{"formula": "amorphous InGaZnO4 (a-InGaZnO4)", "case": "O atom (bonded to 1 In, 1 Ga and 1 Zn; to 2 In, 1 Ga and 1 Zn without the defect; 2.57 Å from the defect) at an O vacancy holding one H (charge -1; as H on metal; the missing O was bonded to 3 In and 1 Ga; nearest metals Ga at 2.0 Å, Ga at 2.2 Å, In at 2.3 Å, In at 2.3 Å and In at 2.9 Å)", "xc": "HSE06 on r2SCAN geometries", "remark": "such values missed their lab check; a learned potential made the glass; metals trap two of the electrons, and in HSE06 such forms are almost never as stable as charge +1; includes a lasting rearrangement of the glass", "¹⁷O quadrupole coupling constant (C_Q) [MHz]": 5.32}